Computed values

Task: estimate the PBE0-D3(BJ)//ωB97X-D3(BJ) result for the homogeneous gas-phase conversion of WCl$_6$ to W(N(CH$_3$)$_2$)Cl$_5$ by ligand exchange with Al(N(CH$_3$)$_2$)3 releasing Al(N(CH$_3$)$_2$)2Cl (remark: not checked against measurements).
Answer: enthalpy of the singlet transition state for step 2 of 2 relative to the separated reactants at 298 K -36.8 kJ mol⁻¹

Task: estimate the PW6B95-D3(BJ)//ωB97X-D3(BJ) result for the gas-phase ligand exchange HfI4 + BCl3 → HfClI3 + BCl2I (remark: not checked against measurements).
Answer: enthalpy of the singlet transition state for step 2 of 2 relative to the separated reactants at 298 K 21.6 kJ mol⁻¹

Task: estimate the ωB97M-V//ωB97X-D3(BJ) result for Pt(acac)2 + BCl$_3$ → Pt(acac)Cl + BCl$_2$OC(CH$_3$)(CHC(CH$_3$)(O)) (gas phase) (acac: acetylacetonate) (remark: not checked against measurements).
Answer: enthalpy of the singlet transition state for step 2 of 2 relative to the separated reactants at 298 K -13.9 kJ mol⁻¹

Task: estimate the ωB97M-V//ωB97X-D3(BJ) result for the gas-phase oxidative addition TaHCp2 + N2H4 → TaH(NH2)2Cp2 (remark: this method missed its lab check on activation energies; strong spin-orbit coupling is left out).
Answer: enthalpy of the transition state at 298 K relative to the separated reactants for step 1 of 2 on the triplet pathway 91.6 kJ mol⁻¹

Task: estimate the PBE0-D3(BJ)//ωB97X-D3(BJ) result for the gas-phase ligand-exchange reaction Pt(CH$_2$CHCH$_2$)$_2$ + AlH$_3$ → PtH(CH$_2$CHCH$_2$) + AlH$_2$(CH$_2$CHCH$_2$) (remark: not checked against measurements; a lower saddle may exist).
Answer: enthalpy of the singlet transition state for step 1 of 2 relative to the separated reactants at 298 K -63.2 kJ mol⁻¹

Q: What does r2SCAN-D4//ωB97X-D3(BJ) give for the gas-phase ligand exchange Pt(CH2CHCH2)2 + BH3 → PtH(CH2CHCH2) + BH2CH2CHCH2 (remark: not checked against measurements)?
A: The enthalpy of the singlet transition state for step 1 of 2 relative to the separated reactants at 298 K is -4.0 kJ mol⁻¹.

Q: What does ωB97M-V//ωB97X-D3(BJ) give for the gas-phase allyl/hydride exchange between CpMo(CO)2(C3H5) and AlH(CH$_3$)$_2$, forming CpMo(CO)2H and Al(CH$_2$CHCH$_2$)(CH$_3$)$_2$ (remark: not checked against measurements)?
A: The enthalpy of the singlet transition state for step 1 of 2 relative to the separated reactants at 298 K is 70.5 kJ mol⁻¹.

Q: What does PBE0-D3(BJ)//ωB97X-D3(BJ) give for the ligand-exchange reaction Cu(acac)2(g) + Al(C$_2$H$_5$)$_3$(g) → Cu(C$_2$H$_5$)(acac)(g) + Al(C$_2$H$_5$)$_2$(acac)(g) (acac: acetylacetonate) (remark: not checked against measurements; a far lower saddle may exist)?
A: The ΔH≠ at T = 298 K, doublet spin surface, step 1 of 2, relative to separated reactants is -17.3 kJ mol⁻¹.

Task: estimate the PW6B95-D3(BJ)//ωB97X-D3(BJ) result for the gas-phase oxidative addition CuCp + SiH4 → CuH(SiH3)Cp (remark: the same calculation in ωB97M-V missed its lab check on activation energies; part of the path wasn't followed, so the barrier may be higher).
Answer: activation enthalpy ΔH‡ at 298 K relative to the separated reactants, triplet path 179.4 kJ mol⁻¹

Q: What does r2SCAN-D4//ωB97X-D3(BJ) give for the gas-phase formation of Pt(CH$_3$O)F$_5$ and HF from PtF$_6$ and CH$_3$OH by protonolysis (remark: the same calculation in ωB97M-V missed its lab check on activation energies; strong spin-orbit coupling is left out)?
A: The enthalpy of the transition state at 298 K relative to the separated reactants for step 1 of 2 on the triplet pathway is -14.9 kJ mol⁻¹.

Q: What does PBE0-D3(BJ)//ωB97X-D3(BJ) give for the gas-phase ligand exchange Ir(acac)(cod) + AlI3 → Ir(cod)I + Al(acac)I2 (acac: acetylacetonate, cod: 1,5-cyclooctadiene) (remark: not checked against measurements)?
A: The enthalpy of the singlet transition state for step 1 of 2 relative to the separated reactants at 298 K is -75.0 kJ mol⁻¹.

Task: estimate the r2SCAN-D4//ωB97X-D3(BJ) result for the homogeneous gas reaction MoOCl$_3$ + BCl$_3$ → Mo(BCl$_2$O)Cl$_4$ (addition route) (remark: not checked against measurements).
Answer: ΔH≠ at T = 298 K, doublet spin surface, step 2 of 2, relative to separated reactants -27.1 kJ mol⁻¹

Q: What does CCSD(T)//ωB97X-D3(BJ) give for the gas-phase ligand-exchange reaction MoOF$_4$ + SiCl$_4$ → MoOClF$_3$ + SiCl$_3$F (remark: not checked against measurements; part of the path wasn't followed, so the barrier may be higher; its basis overbinds saddles with such heavy atoms, so the barrier is probably too low)?
A: The enthalpy of the singlet transition state relative to the separated reactants at 298 K is 69.0 kJ mol⁻¹.